Calculated properties

r2SCAN+U+rVV10 predicts that the trirutile CuTa2O6 (110) surface has an IP of 6.89 eV.
DFT (r2SCAN) predicts that the (10-10) surface of Lu2O2S (P63/mmc) has an IP of 5.90 eV.